{"compound": "rhodonite (MnSiO3)", "space_group": "P-1", "method": "r2SCAN+U", "electron effective mass [m_e]": 0.45}
{"compound": "TlTcF6", "space_group": "R-3m", "method": "DFT-r2SCAN", "electron effective mass [m_e]": 2.60}
{"compound": "SrCdAsH", "space_group": "P63mc", "method": "DFT-r2SCAN", "electron effective mass [m_e]": 0.18}
{"compound": "K2MgBeP2", "space_group": "Ibam", "method": "r2SCAN+rVV10", "electron effective mass [m_e]": 0.47}
{"compound": "AsPoBr", "space_group": "P3m1", "method": "r2SCAN+rVV10", "electron effective mass [m_e]": 0.16}
{"compound": "Tl2CuVCl6", "space_group": "P-3m1", "method": "r2SCAN+U+rVV10", "electron effective mass [m_e]": 2.30}
{"compound": "goethite (iron oxyhydroxide)", "space_group": "Pnma", "method": "r2SCAN+U", "electron effective mass [m_e]": 4.00}
{"compound": "K2NaAsCl6", "space_group": "R-3", "method": "r2SCAN+rVV10", "electron effective mass [m_e]": 0.89}
{"compound": "elpasolite Cs2NaTmBr6", "method": "r2SCAN+rVV10", "electron effective mass [m_e]": 1.40}
{"compound": "KLiAl2Cl8", "space_group": "R-3", "method": "r2SCAN+rVV10", "electron effective mass [m_e]": 0.45}
{"compound": "NH4MgBr3", "space_group": "P63", "method": "r2SCAN+rVV10", "electron effective mass [m_e]": 0.33}
{"compound": "C4H5NO3", "space_group": "P212121", "method": "r2SCAN+rVV10", "electron effective mass [m_e]": 27.00}
{"compound": "Li2AgSiF8", "space_group": "Cmmm", "method": "DFT-r2SCAN", "electron effective mass [m_e]": 16.00}
{"compound": "Li2SrOs2O7", "space_group": "I4/mmm", "method": "DFT-r2SCAN", "electron effective mass [m_e]": 0.85}
{"compound": "Li3Sr3La5O12", "space_group": "Pm", "method": "DFT-r2SCAN", "electron effective mass [m_e]": 1.10}
{"compound": "SrCa6O(PO4)4", "space_group": "R-3m", "method": "DFT-r2SCAN", "electron effective mass [m_e]": 0.64}